ordered Sn$_{0.2}$Si$_{0.8}$C in #156, neutral Si vacancy (site 1 of 4), supercell of 30 atoms
functional: PBEsol
remark: doubtful: the moment doesn't fit the electron count, so bands are partly filled on this k-mesh
total spin magnetic moment of the cell: 1.129 μ_B
highest spin moment of any atom: 0.245 μ_B

LaSH in #129, (1 0 0) slab, 8.1 Å thick layer
functional: HSE06@PBE
calculated electronic band gap: 2.24 eV

Na2O in Fm-3m, neutral Na vacancy, 48-atom cell
functional: PBE
total spin magnetic moment of the cell: 1 μ_B
highest spin moment of any atom: 0.121 μ_B

BaLu$_{2}$Zr in #187
functional: PBEsol
formation energy per atom: 0.22 eV atom⁻¹

MoWCr2Si8 in P-1
functional: PBEsol
crystallographic density D$_{x}$: 6.725 g/cc
mean nearest-neighbour (NN) spacing: 2.519 angstrom
lattice parameter along the a axis: 4.425 angstrom
unit cell dimension b: 6.257 angstrom
lattice parameter c: 6.266 angstrom
mean nearest-neighbour (NN) distance of tungsten for a coordination number of 10: 2.580 angstrom

Co$_{4}$HfZrSiGe$_{3}$ in #38
functional: PBEsol
atomic volume: 13.9 Å³/atom

ordered GeS$_{0.5}$Se$_{0.5}$, neutral Se antisite on the Ge site (next to 1 S and 2 Se) in a sheet, supercell of 32 atoms
functional: revPBE
remark: doubtful
WF: 3.69 eV

Ta$_{3}$W$_{3}$C$_{5}$ in #8
functional: revPBE
calculated electronic band gap: 0.00 eV

HfPdBi in #107
functional: PBE
remark: without LO-TO splitting
highest optical phonon frequency at Γ: 154 1/cm

YCN in C2/m, (010) surface, 5.6 Å film
functional: r2SCAN
electron affinity χ: 2.13 eV

Ni4GeSi in Pmn21, (100) surface, 3.7 Å film
functional: LDA
WF: 4.84 eV

GaVC2 in R3m, (11-20) surface, 6.6 Å film
functional: PBEsol
IP: 4.39 eV

Cd2Zn3S3Se2 in R3m
functional: LDA
m$_{h}$* (harmonic average over directions): 0.291 m0
Hill-averaged shear modulus G$_{H}$: 24.90 GPa
Young's modulus E in the Hill approximation: 66.94 GPa
elastic stiffness constant C$_{11}$: 105.2 GPa
elastic stiffness constant C$_{12}$: 56.91 GPa

TiWGe$_{2}$Si$_{2}$ in #22
functional: SevenNet-0 (machine-learned potential)
lowest optical phonon frequency at Γ (imaginary shown as negative): 80.99 1/cm

Co$_{2}$NiRuSi$_{8}$ in #123
functional: RPBE
density of states within about 0.4 eV of the Fermi energy: 0.394 states/eV per atom

ordered W$_{0.5}$Mo$_{0.5}$O$_{3}$ in #103, P on the O site (next to 1 W), sublattice concentration 1/24
functional: r2SCAN
substitutional energy: 5.76 eV

face-centered cubic palladium, (1 1 0) slab, 13.9 Å thick layer
functional: PET-MAD-S 1.6 (machine-learned potential)
γ$_{surf}$: 1.84 J m⁻²
expt.: Pd (fcc, Fm-3m): mean surface energy = 2.1 J/m²

CoNiTiSnO6 in R3
functional: MACE-MPA-0 (machine-learned potential)
Hill-averaged shear modulus G$_{H}$: 72.48 GPa
Young's modulus E in the Hill approximation: 191.0 GPa
elastic stiffness constant C$_{11}$: 281.0 GPa
elastic stiffness constant C$_{12}$: 140.0 GPa
elastic stiffness constant C$_{13}$: 114.6 GPa
elastic stiffness constant C$_{33}$: 273.3 GPa

Sc3In2N5 in C2/m
functional: PET-MAD-S 1.6 (machine-learned potential)
formation energy per atom: -1.30 eV atom⁻¹

GaBN$_{2}$ in #156, (11-20) slab, 7.2 Å thick layer
functional: r2SCAN+rVV10
IP: 5.44 eV

CoPt$_{2}$Ni$_{2}$ in #44, (0 1 0) slab, 5.4 Å thick layer
functional: PET-OMat-S (machine-learned potential)
γ$_{surf}$: 2.19 J m⁻²

α-bismuth selenide, nanosheet, 2-layer
functional: PET-OMAD-S+D3(BJ) (machine-learned potential)
cleavage energy: 0.65 J m⁻²

HgTeWO$_{6}$ in #113
functional: PBE
formation energy per atom: -1.34 eV atom⁻¹

cesium strontium chloride in #63, (1 1 0) slab, 12.4 Å thick layer
functional: PBE+D3
electron affinity χ: 1.48 eV